First-principles data

Crystal; System; Method; Remark; Result
S adsorbed on clean Mo(211), coverage 12.4 nm⁻²; reaction H2S(g) → S(surface) + H2(g), 0.97 nm^2 surface supercell; r2SCAN+rVV10; "this method missed its lab check; a rebuilt layer, which a real surface needn't reach; r2SCAN+rVV10's magnetism here may be an artefact"; mean differential reaction energy over the range from zero to this coverage -2.12 eV
4H-SiC(000-1), with one H on each top C atom, after replacing 6.1 H per nm² by F; reaction H(surface) + HF(g) → F(surface) + H2(g), 0.98 nm² cell; r2SCAN+rVV10; "this method missed its lab check on metals; a rebuilt layer, which a real surface needn't reach; on the hexagonally stacked one of this polytype's two terraces"; "mean differential reaction energy over the range from zero to this coverage 0.54 eV; ΔEr averaged over the coverage interval starting at 3.1 nm⁻² and ending at this coverage -0.34 eV"